Calculated properties

r2SCAN+rVV10 predicts that S/RuAl(110) with 12.0 S atoms nm⁻² adsorbed on the originally clean surface (periodic surface cell, 1.00 nm² in area) (remark: a rebuilt layer, which a real surface needn't reach; from a provisional projection; r2SCAN+rVV10's magnetism here may be an artefact) has an average ICOHP per intact Al–Ru backbond prior to modification, for raised surface Al coordinated to 3 added S of -2.08 eV and an avg. intact Al-Ru back-bond ICOHP (after modification, lifted surface Al bonded to 3 added S) of -1.80 eV.

r2SCAN+rVV10 gives the Ru(0001) surface carrying 11.9 adsorbed bromine atoms per nm², with no termination before adsorption (periodic surface cell, 0.76 nm² in area) (remark: a rebuilt layer, which a real surface needn't reach; from a provisional projection) a pre-modification mean ICOHP of the Ru-Ru back bonds that survive, at surface Ru that becomes bonded to 1 added Br of -1.58 eV and a ⟨ICOHP⟩ of intact Ru–Ru backbonds, after modification, surface Ru with 1 added Br of -1.56 eV.